Computed values

DFT-LDA gives Y4Bi2Se9 in P-1, triclinic (remark: doubtful: it includes the strain energy of another functional's geometry) an enthalpy of formation of -1.4 eV per atom.